First-principles data

With PET-MAD-S 1.6 (machine-learned potential), we obtain for beta-RuTa a formation energy of -0.35 eV per atom.